Calculated properties

With DFT (r2SCAN), we obtain for TiRhGe(112) [Pnma, no. 62] a work function of 4.59 eV.
With DFT (LDA), we obtain for Y2Ir3Si5(101) [Ibam, no. 72] a work function of 4.54 eV.
With DFT (r2SCAN), we obtain for Zr13Zn2(023) [P-1, no. 2] a work function of 3.74 eV.
With DFT (r2SCAN), we obtain for the (010) surface of ScFe4Si2 [Pnnm] a work function of 3.76 eV.
Calculations on Mg2Ag6Ga3(100) [P-1, no. 2] with DFT (r2SCAN) yield a work function of 4.21 eV.
Calculations on C40 niobium disilicide(10-12) with DFT (r2SCAN) yield a work function of 4.75 eV. When NbSi2 (P6222) is measured, the work function is 4.2 eV.
Calculations on Nb6PtCu(312) [Pm-3, no. 200] with DFT (r2SCAN) yield a work function of 3.90 eV.
Calculations on the (11-23) surface of GaSn6Te8 [R-3] with r²SCAN+rVV10 yield a work function of 4.84 eV.
With DFT (PBEsol), we obtain for alpha-thorium disilicide(107) a work function of 3.81 eV.
Calculations on Sc3Mg2Tc(10-11) [P-3m1, no. 164] with r²SCAN+rVV10 yield a work function of 3.08 eV.
With r²SCAN+rVV10, we obtain for the (001) surface of Zr3Si [P42/n] a work function of 3.87 eV.
Calculations on Sc2BiTe(011) [Pbcm, no. 57] with r²SCAN+rVV10 yield a work function of 3.60 eV.
With DFT (r2SCAN), we obtain for La2IrGe2(20-1) [C2/m, no. 12] a work function of 2.84 eV.
Calculations on the (103) surface of YAg2 [I4/mmm] with r²SCAN+rVV10 yield a work function of 3.78 eV.
With DFT (r2SCAN), we obtain for the (111) surface of RuO2 [Pa-3] a work function of 5.67 eV. Measurements on RuO2 (P42/mnm) find a work function of 5.1 eV.
Calculations on the (114) surface of Mn4Fe3Al [Immm] with DFT (r2SCAN) yield a work function of 4.53 eV.
Calculations on the (133) surface of La2Pd4Zn5 [Fmmm] with RPBE yield a work function of 3.38 eV.
Calculations on LaIr2Si2(105) [I4/mmm, no. 139] with DFT (PBEsol) yield a work function of 3.60 eV.
Calculations on the (01-18) surface of Ga2Hf5N3 [R-3m] with DFT (r2SCAN) yield a work function of 3.34 eV.
Calculations on the (101) surface of Y5S7 [C2/m] with r²SCAN+rVV10 yield a work function of 3.90 eV.
Calculations on Th5Pd2(11-1) [C2/c, no. 15] with DFT (LDA) yield a work function of 3.61 eV.
Calculations on Fe5Ni7(31-2) [C2/m, no. 12] with DFT (r2SCAN) yield a work function of 4.90 eV.
With DFT (r2SCAN), we obtain for NiRh3(20-21) [P63/mmc, no. 194] a work function of 4.93 eV.
With DFT (r2SCAN), we obtain for PrRhSi2(001) [Cmcm, no. 63] a work function of 3.87 eV.